Simulation summary

We ran HSE06 on S substituting for Se (site 1 of 7) in Cd5Zn2Se7 (Cm) (1 in 21) and found that its calculated widest gap near the Fermi level is 1.586 eV and its calculated gap between filled and empty levels is 1.586 eV.